Computed values

Ta2Br10(s), C2/m phase, molecular solid, 3 formula units in each primitive cell | rev-vdW-DF2 | average Ta–Br bond length: 2.543 Å | smallest intermolecular Br–Br separation: 3.74 Å